Computed values

RPBE ΔSCF on r2SCAN+rVV10 geometries gives a surface Co atom (bonded to 9 Co, and to Sn of the adsorbate; level with the adsorbate-free surface's top heavy atom; one of 2 alike) beside reacted SnCl4 (split into Sn (on Co) and 4 × Cl (on Co)) on bare Co(0001) (coverage 1.19 per nm²) (remark: its lab check passed, but had no case like this; other products may be lower; about the mean of a spin-split line) a cobalt 2p3/2 core-electron binding energy shift (ΔCEBE) from the same level in the substrate of -0.13 eV.